Computed values

crystal & space group & system & theory & remark & triple donor level (3+/2+) above Ev [eV] & triple donor level (3+/2+) below Ec [eV] \\
\hline
monoclinic hafnia & P21/c, No. 14 & C_O-La_Hf complex, on the O site with 3 Hf neighbours at a mean 2.08 Å, net spin 0 μB at charge +3 and 1 μB at charge +2 & HISS & it has rearranged away from the named sites; this method missed its lab check & 3.57 & 3.01 \\